Simulation summary

| Compound | Symmetry | Case | Functional | Remark | Result |
|---|---|---|---|---|---|
| AlBTi<sub>3</sub> | Pm-3m, #221 | -1.2% uniaxial strain along [110] | DFT (PBE) | - | mean atomic volume 15 Å³ per atom |
| MoTe<sub>2</sub> | - | two-dimensional structure, +1% biaxial strain in its plane | rev-vdW-DF2 | without LO-TO splitting | top zone-centre optical mode 286 cm^-1 |
| GeSiO4 | Cmmm | -2% biaxial strain in the (001) plane | PET-OMat-S (machine-learned potential) | - | lowest q = 0 optical phonon frequency ν<sub>opt</sub> (minus sign if imaginary) 175.1 cm^-1 |
| Bi<sub>4</sub>MgO<sub>12</sub>Zn | Pm, #6 | -0.8% biaxial strain in the (001) plane | HSE03 | - | computed minimum direct energy gap 0.768 eV |